DFT results

When MnFe2Pt5 (Cmmm) is calculated with r2SCAN meta-GGA, the formation energy from the elements is -0.42 eV per atom.
When K7PbBi2B15O30 (R32) is calculated with r2SCAN meta-GGA, the formation energy from the elements is -2.40 eV per atom.
We ran r2SCAN meta-GGA on monoclinic Er1 O9 P3 (Cc) and found that its formation energy from the elements is -2.74 eV per atom.
We ran r2SCAN+rVV10 on monoclinic C17H17N3O2 (Pc) and found that its formation energy from the elements is -0.13 eV per atom.
When CsAmW2O8 (C2/c) is calculated with r2SCAN meta-GGA, the formation energy from the elements is -2.62 eV per atom.
We ran r2SCAN+rVV10 on C27H27NO4 (P1) and found that its formation energy from the elements is -0.16 eV per atom.
We ran r2SCAN meta-GGA on orthorhombic Al1 B1 Ta1 (Cmcm) and found that its formation energy from the elements is -0.55 eV per atom.
When CsPbSeF (R-3m) is calculated with r2SCAN+rVV10, the formation energy from the elements is -1.70 eV per atom.
When orthorhombic Ge1 Te4 Ti1 (Cmc21) is calculated with r2SCAN+rVV10, the formation energy from the elements is -0.44 eV per atom.
When tetragonal Co1 P1 Pt5 (P4/mmm) is calculated with r2SCAN meta-GGA, the formation energy from the elements is -0.31 eV per atom.
When tetragonal Ba1 In2 Sn2 (I4/mmm) is calculated with r2SCAN meta-GGA, the formation energy from the elements is -0.41 eV per atom.
When orthorhombic Ir2 Sr3 Zn3 (Cmcm) is calculated with r2SCAN meta-GGA, the formation energy from the elements is -0.35 eV per atom.